Calculated properties

DD-RSH-CAM predicts that an Ar interstitial in anosovite-type tantalum(V) nitride has a shortest Ar–N bond length, q = 0 of 2.63 angstrom.